DFT results

Task: estimate the r2SCAN+rVV10 result for Li2Pb2Te3 (R-3m).
Answer: formation energy per atom -0.8 eV atom⁻¹